Simulation summary

hydroxylated monoclinic HfO₂(001) surface bearing 7.6 bridging OH per nm², reaction O-H* + SiH2(NEt2)2 → O-SiH2(NEt2)* + HNEt2 (first ligand exchange), calculated in a cell of 1.06 square nanometers; r²SCAN+rVV10; final-state Si–O bond length (new bond) 1.95 Å